First-principles data

| crystal | space group | theory | calculated Eg (with SOC) [eV] | density [g/cm³] | decomposition energy (negative if stable) [meV atom⁻¹] |
|---|---|---|---|---|---|
| AlIr₅V₆O₂₄ | Imm2, orthorhombic | hybrid DFT (HSE06) | 1.99 | 6.42 | 22 |